Simulation summary

Crystal & Case & Method & Remark & Result \\
\hline
an N vacancy near the interface of Si3N4 on Si(001) & 0.2 Å into the amorphous Si3N4 from interface 2, at a site bonded to 3 Si, Fermi level at the VBM of Si, against N2 molecules & HSE06 & one site in one model; a nearby site is lower; a lower state of another sort isn't counted; not checked against measurements & defect formation energy in charge state +1 2.09 eV \\
Cp adsorbed on Co/Si-terminated CoSi2(110) & - & r2SCAN+rVV10//rev-vdW-DF2 & the same calculation in rev-vdW-DF2 missed its lab check & formation energy w.r.t. CH4(g) + H2(g) 5.46 eV \\
the reaction CHCHC(C(C)(CH))CHCHC* → CHCHCCHCHC* + CHCC* on Ru(10-11) & - & rev-vdW-DF2 & not checked against measurements & reaction energy for separately adsorbed reactants and products -0.60 eV \\
vacuum-separated ZrO2 (112) slab containing 8 cation planes and constructed from the tetragonal structure (space group P42/nmc) & top and bottom surfaces each with 1 HF added per 37 Å², Miller indices of the 3.6 × 3.6 × 5.2 Å cell & r2SCAN+rVV10 & not checked against measurements; it may have no barrier to the lower form; only metastable & mean effective coordination number CN_eff for cation plane 1 from the top surface and its counterpart from the bottom surface 5.6; mean effective coordination number CN_eff for cation plane 2 from the top surface and its counterpart from the bottom surface 6.1; mean effective coordination number CN_eff for cation plane 3 from the top surface and its counterpart from the bottom surface 7.1; mean effective coordination number CN_eff for cation plane 4 from the top surface and its counterpart from the bottom surface 6.5 \\
W_3 cluster supported on a MoTe2 monolayer & most stable isomer lying flat on the surface & r2SCAN+rVV10 & the flat form isn't level & smallest W-W separation within the cluster 2.21 angstrom; closest contact with a surface Te atom 2.66 angstrom; cluster charge by Bader (QTAIM) partitioning 0.60 e; sum of the Hirshfeld spin moments of the cluster atoms 0.0 μB; E_adh, frozen free-cluster reference (positive = bound) 3.49 eV \\
gas-phase dissociative ionization e⁻ + AlH3(PMe3) → AlH2(PMe3) + H⁺ + 2 e⁻ & - & r2SCAN-D4//ωB97X-D3(BJ) & not checked against measurements & thermodynamic energy threshold E_thr at 0 K 17.01 eV \\
fluorinated monoclinic ZrO2(-111), with 18.0 F per nm² & reaction Zr(OCH3)3* + F* + Si(CH3)3(OCH3)(g) → Zr(OCH3)4* + SiF(CH3)3(g) at a top Zr atom (originally bonded to already come out onto the surface, 6.4 Å from its site, and has 6 F), in a rebuilt form of the surface, 1.33 nm² cell & HSE06-D3(BJ)//r2SCAN+rVV10 & not checked against measurements; includes a rearrangement of the surface; the surface has many rebuilt forms, and lower ones may exist; the surface is metastable, as it has a lower form & ligand-uptake reaction energy -0.50 eV \\
pristine surface of amorphous InGaZnO4 & C atom (in C6H15InN; bonded to 2 H and 2 C) of reacted (3-dimethylaminopropyl)dimethylindium (split into C6H15InN (on O) and CH3 (on In)), adsorbed at an areal density of 0.86/nm² & r2SCAN ΔSCF on r2SCAN+rVV10 geometries & its lab check passed, but had no case like this; one small patch, and a learned potential made the glass; other products may be lower & C 1s XPS peak position on a binding-energy scale zeroed at the adsorbate-free surface's vacuum level and calibrated with one measured line 290.81 eV \\